First-principles data

| crystal | space group | functional | result |
|---|---|---|---|
| I$_6$Pb$_2$Sr | C2/m, No. 12 | HSE | theoretical lowest direct bandgap 3.47 eV; theoretical band gap including spin-orbit coupling 2.64 eV; theoretical smallest direct gap including spin–orbit coupling (SOC) 2.67 eV |
| Ba$_2$F$_{10}$Mg$_3$ | C2/m, No. 12 | HSE | theoretical lowest direct bandgap 9.50 eV; theoretical band gap including spin-orbit coupling 9.48 eV |